First-principles data

Zr<sub>4</sub>CuP<sub>5</sub> in P2/m was studied in r²SCAN, where its density equals 5.25 g/cc, its decomposition energy (negative if stable) equals 67 meV per atom, its cohesion energy equals 5.58 eV atom⁻¹ and its total density of states (TDOS) at E<sub>F</sub> equals 0.29 per eV per atom.

The C interstitial (C<sub>i</sub>) in Zr<sub>6</sub>Pd<sub>16</sub>Ga<sub>7</sub> in Fm-3m was studied in r²SCAN, where its single-atom carbon binding energy in the host equals 1.52 eV, its ΔV on adding one C atom equals -1.3 Å3 and its change in total magnetic moment of the cell on adding one C atom equals 0.00 Bohr magnetons.

Cs<sub>2</sub>K<sub>2</sub>Mg<sub>3</sub>F<sub>10</sub> in I4/mmm (wavelength: 589) was studied in HSE06 with independent particles, at 589 nm, where its HSE06 refractive index at 589 nm (for photon energies below the direct gap) equals 1.48 and its 589 nm birefringence with the HSE06 hybrid functional (if the photon energy is less than the direct gap) equals 0.002.

Within r²SCAN, Ba2YO3F in P-421m (no spin) is found to have an enthalpy of formation of -3.48 eV atom⁻¹.

Within RPBE, a (001)-oriented surface of TiRu<sub>2</sub>Zn<sub>2</sub> in I4/mmm (slab: large) is found to have a H adsorption energy (RPBE) of -0.17 eV, a RPBE adsorption energy of CO of -1.12 eV and a H adsorption energy minus CO adsorption energy (RPBE) of 0.95 eV.

Within r²SCAN, Sc<sub>2</sub>TiB<sub>5</sub> in Cmcm is found to have a volume of 10.2 Å³/atom.

Within r²SCAN, the H interstitial (H<sub>i</sub>) in Er<sub>5</sub>Pd<sub>2</sub>Cu<sub>2</sub> in I4/mmm (remark: 4f moments left out) is found to have a change in total magnetic moment of the cell on adding one H atom of -0.95 Bohr magnetons.

Within r2SCAN+rVV10, a (010)-oriented surface of KPtGa<sub>4</sub>Ge<sub>2</sub> in Pmm2 is found to have a surface energy per unit area of 0.85 J/m2.